r2SCAN + spin-orbit coupling run on Tl2HI2 (C2/m) finished: valence spin splitting = 0.00 meV, valence spin splitting coefficient α = 0.00 eV Å, conduction spin splitting = 0.00 meV, conduction spin splitting coefficient α = 0.00 eV Å
r²SCAN run on MoCr (Pm-3m) finished: magnetisation = 0.091 T, spin polarisation at Fermi level = -12 %
r2SCAN+rVV10 run on aluminum thiophosphate (P222) finished: mean Bader basin volume (Al) = 5.2 Å³, mean Bader basin volume (P) = 10.6 Å³, mean Bader basin volume (S) = 33.9 Å³
r²SCAN run on AgZn8 (C2/m) finished: mean Bader basin volume (Ag) = 17.6 Å³, mean Bader basin volume (Zn) = 14.0 Å³
r2SCAN+rVV10 run on Ag2SbSiTe4 (Fmm2) finished: volume = 31.6 Å³/atom
r2SCAN+rVV10 run on Ba4SiSeI2 (P2/m) finished: formation energy = -1.60 eV/atom
r²SCAN run on Rb2Mo3O9(SeO3) (P6_3) finished: electron density of states mass = 16 m_e, effective density of conduction states at 300 K = 1.6e+21 per cm³, distance to the next conduction band = 0.00 eV, hole mass = 26 m_e, hole density of states mass = 14 m_e, effective density of valence states at 300 K = 1.3e+21 per cm³
r²SCAN run on Mn2Hf3S8 (C2/m) finished: sizes of spin moments (with spin-orbit coupling, Mn) = 4.23 μB
r²SCAN run on Sr2Pd3Si (R-3m) finished: nearest neighbours (Pd–Si) = 2.66 Å, nearest neighbours (Sr–Pd) = 3.05 Å
r²SCAN run on Ti2CoRhSb2 (Pm) finished: electrons per atom (filled shells, Ti 3d) = 2.9, band centre from the valence band top (filled shells, Ti 3d) = -1.76 eV, electrons per atom (filled shells, Co 3d) = 8.1, band centre from the valence band top (filled shells, Co 3d) = -1.65 eV, electrons per atom (filled shells, Rh 4d) = 8.4, band centre from the valence band top (filled shells, Rh 4d) = -3.01 eV
r2SCAN+rVV10 run on Cs2CaYbP2 (P-4m2) finished: interband ε2 (3 eV) = 4.7, interband ε2 (5 eV) = 5.4
HSE run on K3NpSi2O8 (C2/m) finished: theoretical least direct gap = 3.21 eV